{"formula": "TaSn3S7Se", "sg": "No. 156", "case": "neutral Se antisite on the Sn site (SeSn) (site 3 of 3), 36 atoms/cell", "xc": "r2SCAN+D3(BJ)", "mean outward shift of the defect site's first shell of neighbours [Å]": -0.027, "largest shift of a host atom [Å]": 0.031}
{"formula": "CaLaAuZn", "sg": "F-43m", "case": "(110) surface, 10.3 Å film", "xc": "r2SCAN", "mean distance to the nearest neighbour [Å]": 3.032, "distance between the film's outermost nuclei [Å]": 8.038, "shortest distance between two atoms [Å]": 2.934}
{"formula": "TiNbGaAl", "sg": "No. 47", "case": "Ti-site Mn (MnTi), sublattice concentration 1/8", "xc": "PET-OMat-S (machine-learned potential)", "substitution energy [eV]": 1.01}
{"formula": "Co2Pd2Ni5", "case": "(100) slab, ~10 Å thick, indexed on the ordered crystal's axes, outermost Co replaced by Fe", "xc": "HSE06", "density of states within about 0.2 eV of the Fermi level [states/eV per atom]": 0.253, "spin polarisation near the Fermi level [%]": -16.00, "largest spin moment on one atom [μB]": 3.474}
{"formula": "V5Ru2", "sg": "No. 12", "xc": "PBEsol", "volume [Å³ per atom]": 12.9}
{"formula": "Ti4Ru2Ir", "sg": "No. 2", "xc": "GAM", "calculated band gap [eV]": 0.00}
{"formula": "CoSn4", "sg": "No. 68", "xc": "PBEsol+DMFT", "calculated band gap [eV]": 0.00}
{"formula": "Pd3S", "sg": "No. 63", "case": "(100) surface, 3.7-Å-thick slab", "xc": "PBEsol", "work function [eV]": 4.44}